First-principles data

When Nb2Sn3Ge (space group Fdd2) is calculated with PBEsol, the V/N is 20.9 Å^3/atom.